First-principles data

1. CSi in F-43m, B substituting for Si at the Si core of a 30° Shockley partial, Burgers vector 1/6⟨112⟩, line along ⟨110⟩, glide plane (111), core structure: glide set, with its core atoms paired along the line, one defect per 12.3 Å of line: DFT (r2SCAN) distance from B to its nearest atom (in the bulk, charge -1) 1.77 Å, Löwdin charge of B (in the bulk, charge -1) 0.10 e